rhombohedral La8Ge3AsTe4 [R-3m], point defect Se_Te (site 2 of 2), 1 in every 8 substituted | DFT-PBEsol | substitutional energy -0.6 eV
fluorite-type CoSi2 [Fm-3m], point defect Nb_Si, 1 in every 16 substituted | optB88-vdW | substitutional energy 0.0 eV
La4GeAs2 [I-42d], Sb substituting for As, 1 in 8 | DFT (LDA) (remark: doubtful: it includes the strain energy of another functional's geometry) | substitutional energy 0.6 eV
tetragonal Pd3CoLa2Ge4 [P4mm], point defect Sr_La (18-fold site), 1 in every 8 substituted | DFT-r2SCAN | substitutional energy 1.1 eV
Rb2VCl4Br2 [I4/mmm], Sr substituting for Rb, 1 in 8 | DFT-r2SCAN (remark: doubtful: the cells may be in different spin or electronic states, so their differences needn't come from the stated change) | substitutional energy -3.3 eV
rhombohedral Re3TaS4Te4 [R3m], point defect In_Ta, 1 in every 4 substituted | DFT-HSE06 | substitutional energy 2.7 eV
Au2Cu2SnBi [I4mm], Ag substituting for Au (next to 1 Au, 4 Bi, 4 Cu and 1 Sn), 1 in 10 | GAM (remark: doubtful: it includes the strain energy of another functional's geometry) | substitutional energy 0.3 eV
trigonal Zn4Hg2S5Se [P3m1], point defect In_Hg (site 1 of 2), 1 in every 6 substituted | r2SCAN+SOC (remark: doubtful: it includes the strain energy of another functional's geometry) | substitutional energy -0.1 eV
ZrNb2CN2 [P-3m1], Pb substituting for Zr, 1 in 4 | DFT-PBEsol | substitutional energy 6.8 eV
orthorhombic Al3Zn4AgY2 [C222], point defect Cd_Zn (site 2 of 3), 1 in every 12 substituted | BEEF-vdW (remark: doubtful: it includes the strain energy of another functional's geometry) | substitutional energy 0.5 eV
rhombohedral Tl2AgNaF6 [R3], point defect Br_F (2-fold site), 1 in every 18 substituted | optB88-vdW (remark: doubtful: it includes the strain energy of another functional's geometry) | substitutional energy 1.6 eV
monoclinic SnHgCu2STe3 [Cm], point defect In_Hg, 1 in every 4 substituted | DFT-HSE06 | substitutional energy 0.1 eV
Ca3ZnN [Pm-3m], As substituting for N, 1 in 8 | DFT-HSE06 (remark: doubtful) | substitutional energy 0.4 eV
triclinic TaCuRb2Se4 [P-1], point defect Cd_Cu, 1 in every 4 substituted | r2SCAN+rVV10 (remark: doubtful: it includes the strain energy of another functional's geometry) | substitutional energy 1.3 eV
orthorhombic Ga7BAs4Sb4 [Amm2], point defect In_Ga (site 3 of 5), 1 in every 14 substituted | DFT (LDA) (remark: doubtful: it includes the strain energy of another functional's geometry) | substitutional energy 0.3 eV
hexagonal Co3Si [P63/mmc], point defect Cu_Co, 1 in every 18 substituted | r2SCAN+rVV10 | substitutional energy 0.3 eV
rhombohedral Al2B4N5As [R3], point defect Ge_Al (site 2 of 2), 1 in every 8 substituted | DFT-HSE06 (remark: doubtful: it includes the strain energy of another functional's geometry) | substitutional energy 5.3 eV
hexagonal ZnTe [P6422], point defect Mg_Zn, 1 in every 12 substituted | DFT-r2SCAN | substitutional energy -1.0 eV
Co2HfSi2 [I4/mmm], As substituting for Co, 1 in 10 | DFT-HSE06 | substitutional energy 3.4 eV
cubic InCu2Er [Fm-3m], point defect Ge_In, 1 in every 8 substituted | DFT-PBEsol | substitutional energy 0.0 eV
Ag2AsS3 [Cm], Cl substituting for S (next to 2 Ag and 2 As), 1 in 15 | PET-OMat-S (machine-learned potential) | substitutional energy -0.9 eV
Sb3AsS6, point defect Se_S (site 4 of 6) in a sheet, 1 in every 18 substituted | DFT-r2SCAN (remark: doubtful: it relaxed to a cell whose proportions differ from the given one's by over 8%) | substitutional energy 0.1 eV
trigonal PtBa6Sb2 [P31m], point defect In_Sb, 1 in every 6 substituted | DFT-PBEsol | substitutional energy 1.6 eV
tetragonal Sn2LaSb [P4/mmm], point defect Cd_Sb, 1 in every 8 substituted | PET-OMAD-S (machine-learned potential) | substitutional energy 0.2 eV